{"formula": "4H-SiC", "case": "V_Si, 4H polytype, hexagonal (h) Si site, charge +2, no free-carrier scattering, 1e20 defects/cm³, averaged over directions", "xc": "PBEsol (partly with r2SCAN force constants) + T-matrix and Boltzmann transport", "remark": "the same calculation in r2SCAN missed its lab check on dopants that give free carriers; the defect's scattering is probably a little low; the change in the bonds probably reaches beyond the atoms calculated; from a small supercell, whose images affect the defect strongly; a lower structure may have been missed; this charge state may not be the stable one; sensitive to a small gap between the defect's levels", "κL (300 K, boundary MFP 20 nm) [W/m-K]": 20.3, "κL (300 K, boundary MFP 100 nm) [W/m-K]": 36.7, "κL (300 K, boundary MFP 1000 nm) [W/m-K]": 60.3}